Computed values

Task: estimate the r2SCAN meta-GGA result for ScN in Fm-3m (in tension along [111], other stresses relaxed) (remark: past the first instability in r2SCAN).
Answer: transverse strain (perpendicular to the load and to [1-10], at 25% tensile strain) -1.1 %, transverse strain (perpendicular to the load and to [1-10], at 27.5% tensile strain) -0.8 %, transverse strain (perpendicular to the load and to [1-10], at 30% tensile strain) -0.6 %, transverse strain (perpendicular to the load and to [1-10], at 32.5% tensile strain) -0.4 %, transverse strain (perpendicular to the load and to [1-10], at 35% tensile strain) -0.3 % and transverse strain (perpendicular to the load and to [1-10], at 37.5% tensile strain) -0.2 %

Q: What does HSE06 ΔSCF on r2SCAN+rVV10 geometries give for a C atom (in C6H16N2Zr; bonded to 3 H and C; one of 2 alike) of the adsorbed product of the step O-H* + O-Zr(NEtMe)3* → (O)2Zr(NEtMe)2* + HNEtMe (earlier: Zr(NEtMe)4 binds at O-H and loses NEtMe as HNEtMe) on a-SiO₂ (4.1 OH/nm²) (adsorbed at a surface density of 0.69 × 10¹⁴ per cm²) (remark: its lab check passed, but had no case like this; one small patch, and a learned potential made the glass; the surface is metastable, as it has a lower form; the product may have lower forms)?
A: The core-level C 1s binding energy (from the vacuum level of the adsorbate-free surface, calibrated to one measured line) is 290.06 eV.

Task: estimate the r2SCAN meta-GGA result for an O atom (bonded to 1 In, 2 Ga and 1 Zn at 1.91 to 2.22 Å) in amorphous InGaZnO_x (In/Ga/Zn molar ratio 2/3/1) (pristine, quenched model 7) (remark: such values missed their lab check; a learned potential made the glass; the sign means little, as η is near 1).
Answer: quadrupole coupling C_Q of ¹⁷O 2.72 MHz and field-gradient asymmetry η 0.90

Q: What does DD-r2SCAN give for a vacancy–aluminum defect pair (V_C–Al_Si) in 4H-silicon carbide (on the hexagonal site of C and the quasi-cubic site of Si, magnetic moment 0 μB at charge +1 and 1 μB at charge 0, metastable configuration at charge +1) (remark: such values missed their lab check)?
A: The relaxation energy (charge +1, from the geometry of charge 0) is 0.49 eV, the Huang Rhys factor (charge +1, from the geometry of charge 0) is 9.9, the effective phonon energy (charge +1, along the +1/0 configuration coordinate) is 44 meV, the relaxation energy (charge 0, from the geometry of charge +1) is 0.44 eV, the Huang Rhys factor (charge 0, from the geometry of charge +1) is 9.1 and the effective phonon energy (charge 0, along the +1/0 configuration coordinate) is 42 meV.